Simulation summary

HSE06 gives phosphorus incorporated on the carbon sublattice paired with scandium incorporated on the silicon sublattice in 4H-carborundum (4H polytype, charge +1, spin 1/2, on the quasi-cubic site of C and the quasi-cubic site of Si, about Cs symmetry, nucleus: C with 3 Si at 1.83 to 1.85 Å and 1 Sc at 2.07 Å, 3.68 Å from the atom with the most spin, mean of 2 alike) a net spin on the atom (in its Voronoi cell) of 0.018 electrons, a net s spin on the atom (in its PAW sphere) of 0.001 electrons and a net p spin on the atom (in its PAW sphere) of 0.010 electrons.
r2SCAN on HSE06 geometries gives sulfur incorporated on the oxygen sublattice paired with the oxygen vacancy in monoclinic hafnium(IV) oxide in P21/c (charge +1, spin 1/2, on the O site with 3 Hf at a mean 2.08 Å and the O site with 3 Hf at a mean 2.08 Å, about C1 symmetry, nucleus: Hf with 6 O at 2.04 to 2.22 Å, with the most spin) a net spin on the atom (in its Voronoi cell) of 0.226 electrons.